First-principles data

DFT (r2SCAN) gives Ca$_{2}$Ir$_{5}$Si$_{4}$ (space group #69) a reflectance (λ = 450 nm) of 46 %, a reflectance (λ = 550 nm) of 50 %, a reflectance (λ = 633 nm) of 56 % and a reflectance (λ = 650 nm) of 56 %.
DFT (r2SCAN) gives IrPt$_{3}$Ge$_{4}$ (space group #6) a reflectance (λ = 450 nm) of 51 %, a reflectance (λ = 550 nm) of 49 %, a reflectance (λ = 633 nm) of 48 % and a reflectance (λ = 650 nm) of 48 %.
r²SCAN+rVV10 gives Th$_{4}$Sb$_{2}$AsP (space group #10) a reflectance (λ = 450 nm) of 35 %, a reflectance (λ = 550 nm) of 32 %, a reflectance (λ = 633 nm) of 27 % and a reflectance (λ = 650 nm) of 28 %.
DFT (r2SCAN) gives SrAgGa (space group P63/mmc) a reflectance (λ = 450 nm) of 63 %, a reflectance (λ = 550 nm) of 64 %, a reflectance (λ = 633 nm) of 67 % and a reflectance (λ = 650 nm) of 67 %.
DFT (r2SCAN) predicts that Fe$_{2}$TiGe (space group #123) has a reflectance (λ = 450 nm) of 52 %, a reflectance (λ = 550 nm) of 53 %, a reflectance (λ = 633 nm) of 53 % and a reflectance (λ = 650 nm) of 53 %.
DFT (r2SCAN) predicts that Ti3Ir4Zn (space group Pmma) has a reflectance (λ = 450 nm) of 53 %, a reflectance (λ = 550 nm) of 53 %, a reflectance (λ = 633 nm) of 52 % and a reflectance (λ = 650 nm) of 52 %.
DFT (r2SCAN) predicts that Rh$_{6}$AuIn$_{5}$ (space group #65) has a reflectance (λ = 450 nm) of 48 %, a reflectance (λ = 550 nm) of 54 %, a reflectance (λ = 633 nm) of 55 % and a reflectance (λ = 650 nm) of 55 %.
DFT (r2SCAN) predicts that Ti$_{3}$Pt$_{2}$Si$_{3}$ (space group #63) has a reflectance (λ = 450 nm) of 48 %, a reflectance (λ = 550 nm) of 48 %, a reflectance (λ = 633 nm) of 52 % and a reflectance (λ = 650 nm) of 53 %.